Computed values

Task: estimate the r2SCAN+rVV10 result for the neutral boron interstitial in Sn2Te3 (R-3m, rhombohedral) (35-atom cell, Sn-rich).
Answer: formation energy 1.53 eV